Q: What does GGA-PBE give for a (100)-oriented perovskite yttrium chromite surface (film 5.6 angstroms in thickness) (remark: not the ground state)?
A: The maximum spin magnetic moment on a single atom is 2.717 μ_B.

Q: What does PBE+D3 give for C substituting for N (site 2 of 6) in GaAl2N3 in P3m1 (16.7% C) (remark: doubtful)?
A: The cell spin magnetic moment is 0.211 μ_B and the maximum spin magnetic moment on a single atom is 0.063 μ_B.